Computed values

crystal & space group & case & method & remark & result \\
\hline
PbSiCSn & P3m1 & - & rev-vdW-DF2 & - & density of states within about 0.4 eV of the Fermi energy 0.355 states/eV per atom \\
TaHfC$_{2}$ & No. 10 & P4/mmm order & DFT-r2SCAN & - & density of states within about 0.4 eV of the Fermi energy 0.244 states/eV per atom; relative energy vs. Pm ordering 16.31 meV per atom \\
Ni$_{2}$Pt$_{2}$GeSi & No. 8 & - & DFT-PBE & - & density of states within about 0.4 eV of the Fermi energy 0.341 states/eV per atom \\
MoW$_{2}$NbS$_{8}$ & No. 25 & +2% biaxial strain in the (010) plane & GFN1-xTB (tight binding) & - & density of states within about 0.4 eV of the Fermi energy 0.340 states/eV per atom; strain-induced change in total energy 8.484 meV per atom; direction-averaged in-plane stress σ$_{ip}$ (positive for tension) 3.683 GPa \\
VNbN$_{2}$ & No. 40 & - & DFT-r2SCAN & - & density of states within about 0.4 eV of the Fermi energy 0.261 states/eV per atom \\
Co$_{2}$MnWP$_{2}$ & No. 31 & +3% biaxial strain in the (100) plane & DFT-PBEsol & - & density of states within about 0.4 eV of the Fermi energy 0.719 states/eV per atom; spin polarization ratio near the Fermi energy 5.37 %; maximum atom-resolved spin moment 2.839 μ_B; strain-induced change in total energy 17.56 meV per atom; direction-averaged in-plane stress σ$_{ip}$ (positive for tension) 8.007 GPa \\
ZnCo$_{2}$O$_{3}$ & No. 12 & no spin & DFT-PBEsol & - & density of states within about 0.4 eV of the Fermi energy 1.129 states/eV per atom \\
FeCdTe$_{2}$ & No. 115 & +3% biaxial strain in the (001) plane, other dimensions held & DFT-PBEsol & doubtful & density of states within about 0.4 eV of the Fermi energy 0.737 states/eV per atom \\
Ti$_{3}$Zr$_{2}$HfN$_{6}$ & No. 8 & +1.5% biaxial strain in the (001) plane & optB88-vdW & - & density of states within about 0.4 eV of the Fermi energy 0.396 states/eV per atom \\
Ru$_{11}$Ta & No. 155 & - & PBEsol+SOC & - & density of states within about 0.4 eV of the Fermi energy 0.941 states/eV per atom \\
Ti$_{3}$NbO$_{8}$ & No. 10 & +1% biaxial strain in the (010) plane, other dimensions held & WC & doubtful & density of states within about 0.4 eV of the Fermi energy 0.321 states/eV per atom \\
SnPb$_{8}$SiGe$_{2}$ & No. 139 & - & DFT-r2SCAN & - & density of states within about 0.4 eV of the Fermi energy 0.389 states/eV per atom \\
In$_{3}$Ag$_{12}$Au & No. 47 & - & WC & - & density of states within about 0.4 eV of the Fermi energy 0.297 states/eV per atom \\
NiCo$_{3}$Si$_{8}$ & No. 12 & +1% uniaxial strain along [010], other dimensions held & DFT-PBEsol & - & density of states within about 0.4 eV of the Fermi energy 0.285 states/eV per atom; strain-induced change in total energy 1.192 meV per atom; σ (uniaxial, tension positive) 3.039 GPa \\
ReMo$_{3}$S$_{8}$ & No. 187 & at 1.5 GPa & DFT-r2SCAN & - & density of states within about 0.4 eV of the Fermi energy 0.239 states/eV per atom \\
CoAg2Al3 & P3m1 & no spin & DFT-PBEsol & - & density of states within about 0.4 eV of the Fermi energy 0.595 states/eV per atom; total energy with respect to the ferromagnetically initialised solution 29.13 meV per Co atom \\
VZrHfGeO$_{8}$ & No. 82 & - & DFT-PBE & - & density of states within about 0.4 eV of the Fermi energy 0.159 states/eV per atom; spin polarization ratio near the Fermi energy 98.61 %; maximum atom-resolved spin moment 1.023 μ_B \\
normal spinel copper(II) gallate & - & - & DFT (LDA) & not the ground state; doubtful & density of states within about 0.4 eV of the Fermi energy 0.501 states/eV per atom \\
AgSbOSe & No. 156 & - & DFT-r2SCAN & - & density of states within about 0.4 eV of the Fermi energy 0.308 states/eV per atom \\
Pd$_{4}$Y$_{3}$ & No. 148 & +1.5% uniaxial strain along [0001] & LAK & - & density of states within about 0.4 eV of the Fermi energy 0.496 states/eV per atom \\
Cu6Al5 & C2/c & +2% biaxial strain in the (001) plane & DFT-PBEsol & - & density of states within about 0.4 eV of the Fermi energy 0.336 states/eV per atom; strain-induced change in total energy 4.682 meV per atom; direction-averaged in-plane stress σ$_{ip}$ (positive for tension) 2.454 GPa \\
Al$_{2}$Nb$_{3}$Mo$_{3}$C$_{4}$ & No. 164 & -1.5% uniaxial strain along [11-20] & LAK & - & density of states within about 0.4 eV of the Fermi energy 0.478 states/eV per atom; strain-induced change in total energy 3.144 meV per atom; σ (uniaxial, tension positive) -5.107 GPa \\
Ta$_{5}$ZrC$_{6}$ & No. 164 & -1% biaxial strain in the (0001) plane & DFT-r2SCAN & - & density of states within about 0.4 eV of the Fermi energy 0.283 states/eV per atom; strain-induced change in total energy 4.626 meV per atom; direction-averaged in-plane stress σ$_{ip}$ (positive for tension) -6.559 GPa \\
Mo$_{4}$ZrHfN$_{6}$ & No. 149 & +0.5% biaxial strain in the (0001) plane & DFT-r2SCAN & - & density of states within about 0.4 eV of the Fermi energy 0.302 states/eV per atom; strain-induced change in total energy 1.012 meV per atom; direction-averaged in-plane stress σ$_{ip}$ (positive for tension) 2.965 GPa \\
NbZr$_{2}$HfO$_{8}$ & No. 115 & - & DFT-r2SCAN & doubtful & density of states within about 0.4 eV of the Fermi energy 0.251 states/eV per atom \\
ReMo$_{3}$S$_{4}$Te$_{4}$ & No. 6 & +2.4% biaxial strain in the (001) plane, other dimensions held & r²SCAN+D3(BJ) & - & density of states within about 0.4 eV of the Fermi energy 0.344 states/eV per atom; strain-induced change in total energy 16.02 meV per atom; direction-averaged in-plane stress σ$_{ip}$ (positive for tension) 4.795 GPa \\
VMoNb$_{2}$S$_{8}$ & No. 6 & - & DFT-PBEsol & - & density of states within about 0.4 eV of the Fermi energy 0.655 states/eV per atom \\
Ge$_{5}$Si$_{6}$C$_{5}$ & No. 8 & at 8 GPa & DFT-r2SCAN & - & density of states within about 0.4 eV of the Fermi energy 0.119 states/eV per atom \\
W3ReS5Se3 & P3m1 & - & PBE+D3(BJ) & - & density of states within about 0.4 eV of the Fermi energy 0.230 states/eV per atom; spin polarization ratio near the Fermi energy 21.23 %; maximum atom-resolved spin moment 0.353 μ_B \\
Nb$_{3}$SnPb$_{2}$O$_{9}$ & No. 164 & +2% uniaxial strain along [11-20] & vdW-DF-cx & - & density of states within about 0.4 eV of the Fermi energy 0.344 states/eV per atom \\
Ta2WCo9 & P-3m1 & - & PW91 & - & density of states within about 0.4 eV of the Fermi energy 0.994 states/eV per atom \\
Nb$_{5}$Ge$_{3}$ & No. 140 & -2% biaxial strain in the (001) plane & DFT-PBE & - & density of states within about 0.4 eV of the Fermi energy 0.433 states/eV per atom; strain-induced change in total energy 15.19 meV per atom; direction-averaged in-plane stress σ$_{ip}$ (positive for tension) -7.311 GPa \\